1. Cs2XeF6 (Cmce): G0W0 from r2SCAN lowest direct QP gap from one-shot GW starting from r2SCAN 5.27 eV, G₀W₀/r²SCAN gap difference Eg(direct) − Eg(fundamental) 0.00 eV
2. Li2B4O7 (I4_1cd), start: r²SCAN: G0W0 from r2SCAN lowest direct QP gap from one-shot GW starting from r2SCAN 9.50 eV, G₀W₀/r²SCAN gap difference Eg(direct) − Eg(fundamental) 0.08 eV [measured: optical gap 7.3 eV (absorption edge)]
3. Al3Mg3N5 (P1), start: r²SCAN: G0W0 from r2SCAN lowest direct QP gap from one-shot GW starting from r2SCAN 4.41 eV, G₀W₀/r²SCAN gap difference Eg(direct) − Eg(fundamental) 0.03 eV